Computed values

PBE0-D3(BJ)//ωB97X-D3(BJ) predicts that the gas-phase dissociative ionization e⁻ + SiMe(NMe2)3 → SiMe(NMe2)2 + NMe2⁺ (rearranged) + 2 e⁻ (remark: not checked against measurements) has a thermodynamic energy threshold E_thr at 0 K of 9.84 eV. PBE0-D3(BJ)//ωB97X-D3(BJ) predicts that the gas-phase dissociative ionization e⁻ + Mg(OH)(dmap) → Mg(OH)⁺ + dmap + 2 e⁻ (dmap: 1-dimethylamino-2-propoxo) (remark: not checked against measurements) has a thermodynamic energy threshold E_thr at 0 K of 12.10 eV. ωB97M-V//ωB97X-D3(BJ) gives the gas-phase dissociative ionization e⁻ + AlMe2(hmds) → AlMe2 + hmds⁺ (rearranged) + 2 e⁻ (hmds: bis(trimethylsilyl)amido) (remark: not checked against measurements) a thermodynamic energy threshold E_thr at 0 K of 10.54 eV. r2SCAN-D4//ωB97X-D3(BJ) predicts that the gas-phase dissociative electron attachment e⁻ + PMe2(NiPr2) → PMe2⁻ + NiPr2 (remark: not checked against measurements) has a thermodynamic energy threshold E_thr at 0 K of 2.10 eV. B2GP-PLYP-D3(BJ)//ωB97X-D3(BJ) gives the gas-phase ion-pair formation e⁻ + Ti(NMe2)(OH)3 → Ti(OH)3⁻ + NMe2⁺ (rearranged) + e⁻ (remark: not checked against measurements) a thermodynamic energy threshold E_thr at 0 K of 8.69 eV. r2SCAN-D4//ωB97X-D3(BJ) predicts that the gas-phase dissociative ionization e⁻ + La(OH)(OEt)2 → La(OEt)2 + OH⁺ + 2 e⁻ (remark: not checked against measurements) has a thermodynamic energy threshold E_thr at 0 K of 17.96 eV. PBE0-D3(BJ)//ωB97X-D3(BJ) predicts that the reaction PH2(NiPr2)(g) + e⁻ → PH2(g) + NiPr2⁻(g) (remark: not checked against measurements) has a thermodynamic energy threshold E_thr at 0 K of 1.98 eV. ωB97M-V//ωB97X-D3(BJ) gives the gas-phase dissociative ionization e⁻ + Mg(NEtMe)2 → Mg(NEtMe) + NEtMe⁺ (rearranged) + 2 e⁻ (remark: not checked against measurements) a thermodynamic energy threshold E_thr at 0 K of 8.24 eV. PBE0-D3(BJ)//ωB97X-D3(BJ) gives the gas-phase ion-pair formation e⁻ + AsMe2(NEt2) → AsMe2⁻ + NEt2⁺ (rearranged) + e⁻ (remark: not checked against measurements) a thermodynamic energy threshold E_thr at 0 K of 6.84 eV. ωB97M-V//ωB97X-D3(BJ) gives the gas-phase dissociative ionization e⁻ + NiMe2(cod) → NiMe2⁺ + cod + 2 e⁻ (cod: 1,5-cyclooctadiene) (remark: not checked against measurements) a thermodynamic energy threshold E_thr at 0 K of 9.11 eV. PBE0-D3(BJ)//ωB97X-D3(BJ) gives the gas-phase dissociative ionization e⁻ + TeMe(NEt2) → Te(NEt2)⁺ + CH3 + 2 e⁻ (remark: not checked against measurements; a ground state's spin is unsure) a thermodynamic energy threshold E_thr at 0 K of 9.27 eV. ωB97M-V//ωB97X-D3(BJ) gives the gas-phase ion-pair formation e⁻ + Ni(OH)(dmamp) → Ni(OH)⁻ + dmamp⁺ (rearranged) + e⁻ (dmamp: 1-dimethylamino-2-methyl-2-propoxo) (remark: not checked against measurements; a ground state's spin is unsure) a thermodynamic energy threshold E_thr at 0 K of 8.11 eV. CCSD(T)//ωB97X-D3(BJ) predicts that the gas-phase ion-pair formation e⁻ + AsMe2(NEtMe) → AsMe(NEtMe)⁺ + CH3⁻ + e⁻ (remark: not checked against measurements) has a thermodynamic energy threshold E_thr at 0 K of 8.77 eV. ωB97M-V//ωB97X-D3(BJ) gives the gas-phase dissociative electron attachment e⁻ + NiH(dmamp) → Ni(dmamp)⁻ + H (dmamp: 1-dimethylamino-2-methyl-2-propoxo) (remark: not checked against measurements; a ground state's spin is unsure) a thermodynamic energy threshold E_thr at 0 K of 2.57 eV. B2GP-PLYP-D3(BJ)//ωB97X-D3(BJ) gives the gas-phase dissociative electron attachment e⁻ + MnCp(CO)2(N2) → MnCp(CO)(N2)⁻ + CO (remark: not checked against measurements; the double hybrid and the other functionals disagree) a thermodynamic energy threshold E_thr at 0 K of 2.59 eV. PBE0-D3(BJ)//ωB97X-D3(BJ) predicts that the gas-phase dissociative ionization e⁻ + TaCl4(Me-amd) → TaCl3(Me-amd)⁺ + Cl + 2 e⁻ (Me-amd: N,N'-dimethylacetamidinato) (remark: not checked against measurements) has a thermodynamic energy threshold E_thr at 0 K of 9.79 eV. ωB97M-V//ωB97X-D3(BJ) gives the gas-phase dissociative ionization e⁻ + Ni(OH)(iPr-amd) → Ni(OH) + iPr-amd⁺ (rearranged) + 2 e⁻ (iPr-amd: N,N'-diisopropylacetamidinato) (remark: not checked against measurements) a thermodynamic energy threshold E_thr at 0 K of 9.24 eV. ωB97M-V//ωB97X-D3(BJ) gives the gas-phase electron-impact dissociative ionization e + La(NCO)3 → La(NCO)2⁺ + NCO + 2e (remark: not checked against measurements) a thermodynamic energy threshold E_thr at 0 K of 10.94 eV. CCSD(T)//ωB97X-D3(BJ) predicts that electron-impact ion-pair formation from gas-phase MoCl5(SH) producing MoCl5⁻ and SH⁺ (remark: not checked against measurements; a large triples correction) has a thermodynamic energy threshold E_thr at 0 K of 7.00 eV. CCSD(T)//ωB97X-D3(BJ) gives the gas-phase dissociative electron attachment e⁻ + AlMe2(OCH2CF3) → AlMe2⁻ + OCH2CF3 (remark: not checked against measurements) a thermodynamic energy threshold E_thr at 0 K of 4.31 eV. ωB97M-V//ωB97X-D3(BJ) predicts that the gas-phase dissociative ionization e⁻ + SbH2(NHtBu) → SbH2 + NHtBu⁺ (rearranged) + 2 e⁻ (remark: not checked against measurements) has a thermodynamic energy threshold E_thr at 0 K of 7.23 eV. r2SCAN-D4//ωB97X-D3(BJ) gives the gas-phase reaction e⁻ + TiCl4·THF → [TiCl3·THF]⁺ + Cl + 2 e⁻ (thf: tetrahydrofuran) (remark: not checked against measurements) a thermodynamic energy threshold E_thr at 0 K of 10.09 eV. CCSD(T)//ωB97X-D3(BJ) gives the formation of the TaCl4(AsH3)⁺/Cl⁻ ion pair in electron collisions with free TaCl5(AsH3) molecules (remark: not checked against measurements) a thermodynamic energy threshold E_thr at 0 K of 6.95 eV. PBE0-D3(BJ)//ωB97X-D3(BJ) predicts that the gas-phase dissociative electron attachment e⁻ + Hf(NMe2)3(SMe) → Hf(NMe2)3⁻ + SMe (remark: not checked against measurements) has a thermodynamic energy threshold E_thr at 0 K of 3.92 eV. PBE0-D3(BJ)//ωB97X-D3(BJ) predicts that the gas-phase dissociative electron attachment e⁻ + Co(CO)2(NO)(SMe2) → Co(CO)2(SMe2)⁻ + NO (remark: not checked against measurements; the double hybrid and the other functionals disagree) has a thermodynamic energy threshold E_thr at 0 K of 1.13 eV. B2GP-PLYP-D3(BJ)//ωB97X-D3(BJ) gives the gas-phase channel e⁻ + ScCl3·C4H8O → ScCl3 + C4H8O•⁺ + 2 e⁻ (thf: tetrahydrofuran) (remark: not checked against measurements) a thermodynamic energy threshold E_thr at 0 K of 11.11 eV. CCSD(T)//ωB97X-D3(BJ) gives the formation of the MoO2Cl(OH2)⁺/Cl⁻ ion pair in electron collisions with free MoO2Cl2(OH2) molecules (remark: not checked against measurements; some of this molecule's thresholds have a large triples correction) a thermodynamic energy threshold E_thr at 0 K of 7.78 eV. B2GP-PLYP-D3(BJ)//ωB97X-D3(BJ) gives the gas-phase ion-pair formation e⁻ + Pt(OH)(acac) → Pt(OH)⁺ + acac⁻ + e⁻ (acac: acetylacetonato) (remark: not checked against measurements) a thermodynamic energy threshold E_thr at 0 K of 10.04 eV. CCSD(T)//ωB97X-D3(BJ) predicts that the gas-phase dissociative ionization e⁻ + C5Me5H → C5Me5⁺ + H + 2 e⁻ (parent molecule: pentamethylcyclopentadiene) has a thermodynamic energy threshold E_thr at 0 K of 10.36 eV. PBE0-D3(BJ)//ωB97X-D3(BJ) predicts that the gas-phase dissociative electron attachment e⁻ + Cr(CO)4(NCMe) → Cr(CO)4⁻ + MeCN (NCMe: acetonitrile) (remark: not checked against measurements) has a thermodynamic energy threshold E_thr at 0 K of -0.37 eV. r2SCAN-D4//ωB97X-D3(BJ) predicts that the gas-phase dissociative ionization e⁻ + Cu(nacnac)(NCMe) → Cu(NCMe)⁺ + nacnac + 2 e⁻ (NCMe: acetonitrile, nacnac: N,N'-dimethyl-2,4-pentanediiminato) (remark: not checked against measurements) has a thermodynamic energy threshold E_thr at 0 K of 10.17 eV. ωB97M-V//ωB97X-D3(BJ) predicts that the gas-phase ion-pair formation e⁻ + YCl3(NMe3) → YCl2(NMe3)⁺ + Cl⁻ + e⁻ (remark: not checked against measurements) has a thermodynamic energy threshold E_thr at 0 K of 7.53 eV.